{"compound": "amorphous InGaZnO4 (cooled at 270 K/ps)", "system": "O atom (bonded to 1 In and 2 Ga; 2.65 Å from the defect) at an O vacancy holding two H (charge 0; as two H on metals; the missing O was bonded to 1 In, 1 Ga and 2 Zn; nearest metals Ga at 1.8 Å, Zn at 2.0 Å, In at 2.2 Å, Zn at 2.3 Å and In at 3.6 Å)", "method": "LAK on r2SCAN geometries", "remark": "such values missed their lab check; a learned potential made the glass", "quadrupole coupling C_Q of ¹⁷O [MHz]": 5.89}
{"compound": "α-quartz silicon dioxide", "space_group": "No. 154", "system": "O interstitial, q = -1, S = 1/2, approximately C1 symmetry", "method": "HSE06", "net spin on all the O atoms [electrons]": 1.03, "net spin on all the Si atoms [electrons]": -0.03}